Calculated properties

Crystal  Space group  Case  Method  Remark  Relative energy vs. the Pnma polymorph [meV/atom]
Mg2SiO4  No. 227  -  r2SCAN meta-GGA  -  48.39
NaCl-type SnS  -  -  DFT-LDA  -  33.72
ilmenite TiFeO3  No. 148  -  SevenNet-l3i5 (machine-learned potential)  -  -58.60
cubic GeS  No. 225  -  rev-vdW-DF2  -  42.85
PtSi  No. 194  -  SCAN  doubtful: it includes the strain energy of another functional's geometry  73.01
MnO2  Pnnm  -  LDA+U  not the ground state; doubtful: it includes the strain energy of another functional's geometry  -3.28
tetragonal perovskite SrSnO3  -  -  PBE+D3(BJ)  doubtful: it includes the strain energy of another functional's geometry  12.14
CaF2  No. 225  -  r2SCAN meta-GGA  doubtful: it includes the strain energy of another functional's geometry  -38.30
CrP  No. 187  -  r2SCAN meta-GGA  doubtful: it includes the strain energy of another functional's geometry  36.98
CaCo2O4  No. 227  -  MS2  doubtful: it includes the strain energy of another functional's geometry  89.64
CoAs  No. 186  -  SevenNet-l3i5 (machine-learned potential)  -  330.0
GeF2  Fm-3m  -  DFT-LDA  doubtful: it includes the strain energy of another functional's geometry  117.0
SbSI  No. 62  orthorhombic Pna2_1 symmetry before relaxation  PET-OMAD-S+D3(BJ) (machine-learned potential)  -  -0.09
LiMnPO4  No. 148  -  PET-OMat-S (machine-learned potential)  not the ground state  80.56
CsPbBr3  I4/mcm  -  PBE+D3  doubtful: it includes the strain energy of another functional's geometry  5.85
BaSi2  No. 139  -  rSCAN  doubtful: it includes the strain energy of another functional's geometry  350.4
Ni2In-type CaH2  -  -  DFT (PBE)  doubtful: it includes the strain energy of another functional's geometry  54.56
K2NiF4-type Ca2SiO4  -  -  rigid-ion Morse (force field)  -  61.39
HfSi  No. 225  -  DFT (PBE)  doubtful: it includes the strain energy of another functional's geometry  253.3
PtGe  No. 186  -  DFT (PBEsol)  doubtful: it includes the strain energy of another functional's geometry  376.2
NiSi  No. 216  -  RPBE  doubtful: it includes the strain energy of another functional's geometry  771.1
BaCO3  No. 12  -  PBE+D4  doubtful: it includes the strain energy of another functional's geometry  32.31
MnSeO4  No. 63  -  r²SCAN+rVV10  doubtful: it includes the strain energy of another functional's geometry  -2.77
rocksalt SnSe  -  -  DFT-LDA  doubtful  -8.73